Crystal & Symmetry & Case & Functional & Remark & Isotropic ²⁷Al hyperfine coupling a [MHz] & Axial ²⁷Al hyperfine coupling b (A∥ = a + 2b) [MHz] \\
\hline
wurtzite AlN & P63mc & Ca on the Al site adjacent to Ca on the Al site, charge 0, spin 1, about C1 symmetry, nucleus: Al with 4 N at 1.85 to 1.95 Å, 4.93 Å from the atom with the most spin & HSE06 & the isotropic part lacks core polarization & -10.2 & 0.46 \\